Q: What does DFT (PBEsol) give for Eu<sub>Ba</sub> in barium disilicide in P4<sub>3</sub>32 (1 in every 8 substituted)?
A: The total spin moment m<sub>s</sub> of the cell is 6.999 μ_B and the maximum local spin moment is 6.840 μ_B.

Task: estimate the PET-OMAD-S (machine-learned potential) result for CsYCdBr<sub>6</sub> in P312 (remark: without LO-TO splitting).
Answer: maximum zone-center phonon frequency (no LO-TO splitting) 201 cm⁻¹

Q: What does HISS give for the Sc<sub>3</sub>Zn<sub>4</sub>Si<sub>2</sub>(10-10) surface in P-62m (film 16.7 angstroms in thickness) (remark: doubtful: it includes the strain energy of another functional's geometry)?
A: The γ<sub>surf</sub> is 1.60 J m⁻².

Task: estimate the hybrid DFT (HSE06) result for the D019 Ni<sub>3</sub>In(0001) surface (film 10.4 angstroms in thickness) (remark: doubtful).
Answer: work function Φ 4.19 eV

Task: estimate the r²SCAN+D3(BJ)-ATM result for neutral V<sub>Ga</sub> (site 2 of 2) in Mg<sub>3</sub>Ga<sub>2</sub>SnO<sub>8</sub> in Cm (28-atom supercell).
Answer: total spin moment m<sub>s</sub> of the cell 3 μ_B and maximum local spin moment 0.714 μ_B

Task: estimate the hybrid DFT (HSE06) result for the Ca<sub>2</sub>AuBi(110) surface in Fm-3m (film 5.3 angstroms in thickness).
Answer: ionization potential (IP) 3.34 eV

Q: What does DFT (PBEsol) give for Y<sub>Ti</sub> in Ti<sub>3</sub>Ni<sub>4</sub> in R-3 (1 in every 12 substituted)?
A: The substitution energy is 0.68 eV.

Task: estimate the sX-LDA result for the (110) surface of Ni2P2O7 in C2/m (14.9 Å film) (remark: not the ground state).
Answer: calculated VBM–CBM gap 5.73 eV

Task: estimate the PBEsol+DMFT result for Mn<sub>Co</sub> in cobalt monoboride in I4<sub>1</sub>/amd (1 in every 16 substituted).
Answer: highest long-lived on-site d-electron moment in the paramagnetic (PM) phase 1.356 μ_B and maximum instantaneous local moment of a d shell 2.215 μ_B

Task: estimate the PET-OMat-S (machine-learned potential) result for Ba<sub>3</sub>Mg<sub>2</sub>In<sub>7</sub> in R-3m.
Answer: V/N 30.5 Å³ per atom

Task: estimate the DFT (r2SCAN) result for Ta<sub>5</sub>Mn<sub>4</sub>Fe in P4/mmm (remark: doubtful).
Answer: near-Fermi-level density of states (DOS, window half-width ≈ 0.2 eV) 0.354 states/eV per atom

Q: What does PET-MAD-S 1.6 (machine-learned potential) give for Sr<sub>4</sub>CaZn in P4/mmm?
A: The lowest ω<sub>opt</sub>(Γ) (< 0 if imaginary) is 38.72 cm⁻¹.